Computed values

Crystal & Space group & Method & Theoretical density [g/cm³] & Energy relative to competing phases [meV per atom] & E$_{coh}$ [eV atom⁻¹] \\
\hline
BiSc$_{3}$O$_{6}$ & Ia-3 & r2SCAN+rVV10 & 5.61 & 91 & 6.41 \\